First-principles data

| Compound | System | Theory | Remark | Result |
|---|---|---|---|---|
| gas-phase dissociative electron attachment e⁻ + allyl → C2H3 + CH2⁻ | parent molecule: allyl radical | ωB97M-V//ωB97X-D3(BJ) | not checked against measurements | thermochemical threshold energy at 0 K 4.69 eV |
| short-circuited SrVO3(001)/Hf0.5Zr0.5O2(001)/SrVO3(001) capacitor with a polar Pca2_1 film and VO2-terminated electrodes | 8 cation planes thick, ordered alloy, cubic perovskite SrVO3 strained to fit the film, abrupt single-domain model, polarization counted from cubic fluorite | spin-polarized r2SCAN+rVV10 on geometries relaxed without spin | the same calculation in HSE06 missed its lab check; the electrode is strained by up to 6.8%; an electrode reconstructed; sensitive to spin | electron barrier (interface that the polarization points away from) 2.91 eV; electron barrier (interface that the polarization points toward) 3.25 eV; hole barrier (interface that the polarization points away from) 1.70 eV; hole barrier (interface that the polarization points toward) 1.36 eV |
| HF-mediated Si–O bond scission in the SiO2 model cluster Si(OSiH3)2F-OSiH3 in water | 3 additional explicit water molecules, 1 M etchant, associative pathway, not the lowest path found | LC-ωPBE-D3(BJ)/SMD//B3LYP-D4 | this method missed its lab check | Gibbs energy barrier at 25 °C (largest rise from the reactants or any minimum reached first) 51.3 kJ/mol |
| otherwise H-covered Ge(001)-2×1 | band of the symmetric Ge-H stretch of GeH3 bonded to Ge (one mode per cell) at the reacting site before the step GeH3* → GeH* + H2(g) (at the two atoms of one dimer (Ge-GeH3 and Ge-H)), 2.6 nm² cell | GGA-PBEsol | - | mean length of the stretching bonds 1.537 Å |